First-principles data

Within r2SCAN, orthorhombic AlBiY₂O₆ (space group Cmc2₁) is found to have a formation energy of -3.06 eV per atom.
hexagonal PtSrAs (space group P6₃/mmc) was studied in r²SCAN+rVV10, where its formation energy equals -1.13 eV per atom.
Within PBE, trigonal Cd₂SrP₂ (space group P-3m1) is found to have a formation energy of -0.62 eV per atom.
monoclinic Sn₃Zn₃As₂P₄ (space group Cm) was studied in r2SCAN, where its formation energy equals -0.21 eV per atom.
CsBe2F5 (space group P321) was studied in HSE06, where its formation energy equals -3.34 eV per atom.
LiBaSb (space group Pnma) was studied in r2SCAN, where its formation energy equals -1.14 eV per atom.
Within r²SCAN+rVV10, monoclinic ClOF₃ (chlorine trifluoride oxide) (space group Cm) is found to have a formation energy of -0.57 eV per atom.
trigonal Mo₂N (dimolybdenum nitride) (space group P-31m) was studied in r2SCAN, where its formation energy equals -0.31 eV per atom. Experiment gives Mo2N (phase not stated) a formation enthalpy of -19.5 kcal/mol (298.15 K, combustion calorimetry).
Within r2SCAN, NaMn2O4 (space group R-3m) is found to have a formation energy of -2.00 eV per atom.
Within r²SCAN+rVV10, trigonal ZnCuYAs₂ (space group P3m1) is found to have a formation energy of -0.81 eV per atom.
CsRb2I3 (space group Immm) was studied in HSEsol, where its formation energy equals -1.65 eV per atom.
ZrOsBe (space group P-62m) was studied in r2SCAN, where its formation energy equals -0.50 eV per atom.
Within r2SCAN, hexagonal NbSi₂N₄ (space group P6₃/mmc) is found to have a formation energy of -1.15 eV per atom.
Within r²SCAN+rVV10, VOF (space group Pmmn) is found to have a formation energy of -2.92 eV per atom.
Within r2SCAN, TaNi3 (space group I4/mmm) is found to have a formation energy of -0.31 eV per atom.
beta-barium hexafluorozirconate was studied in PBEsol, where its formation energy equals -3.87 eV per atom.
PrAsTe (space group Pnma) was studied in PBE, where its formation energy equals -1.22 eV per atom.
tetragonal GaZnBS₄ (space group I-4) was studied in r²SCANh, where its formation energy equals -0.75 eV per atom.
Within PBE, orthorhombic TiCl₃ (titanium trichloride) (space group Pnma) is found to have a formation energy of -1.49 eV per atom. Experimentally, TiCl3 (phase not stated) has a formation enthalpy of -172.3 kcal/mol (298 K, reduction equilibria).
Within r2SCAN, hexagonal Ni₃Co₃Ti₂ (space group P6₃/mmc) is found to have a formation energy of -0.30 eV per atom.
Within r2SCAN, hexagonal Hf₆BaS₈ (space group P-6) is found to have a formation energy of -1.69 eV per atom.
Within r2SCAN, LiNbN2 (space group Pc) is found to have a formation energy of -1.08 eV per atom.
Within r²SCAN+rVV10, tetragonal AgBO₂ (silver metaborate) (space group I-42d) is found to have a formation energy of -1.60 eV per atom.
Within HSEsol, Cs2ThCl6 (space group Fm-3m) is found to have a formation energy of -2.34 eV per atom. In experiments on Cs2ThCl6 (P-3m1), the formation enthalpy is -508.7 kcal/mol (298 K, solution calorimetry).
rhombohedral MnNi₂Tl₃Cl₉ (space group R3m) was studied in r²SCAN+U+rVV10, where its formation energy equals -1.22 eV per atom.
trigonal NbBO₆Te (space group P3) was studied in HSE06, where its formation energy equals -2.06 eV per atom.
Within r²SCAN+rVV10, rhombohedral Sn₃Cs₄Br₁₂ (space group R-3m) is found to have a formation energy of -1.39 eV per atom.
rhombohedral PbCdLi₂ (space group R-3m) was studied in r2SCAN, where its formation energy equals -0.28 eV per atom.
Within r2SCAN, magnesite (magnesium carbonate) (space group R-3c) is found to have a formation energy of -2.22 eV per atom. Experiment gives it a formation enthalpy of -268 kcal/mol (298 K).
Within HSE06, half-Heusler MgLiSb is found to have a formation energy of -0.68 eV per atom.
ZrNiH3 (space group Cmcm) was studied in r2SCAN, where its formation energy equals -0.48 eV per atom.
Within r²SCAN+U, CoMn2Fe3O8 (space group R-3m) is found to have a formation energy of -1.72 eV per atom.